* tetragonal Th$_2$Al$_8$La$_5$SrO$_{24}$ in P$\bar{4}$m2, no. 115: r2SCAN meta-GGA volume 10.9 Å³ per atom
* Mg3ZnIn8S16 in P2/m: r²SCAN+rVV10 volume 21.9 Å³ per atom